Computed values

Compound  Symmetry  Method  Result
GePb₄Te₅  Immm  DFT (PBEsol)  effective mass of electrons 0.12 m_0
AuNZr₃  Pm3̄m  MACE-MPA-0 (machine-learned potential)  heat of formation -0.99 eV atom⁻¹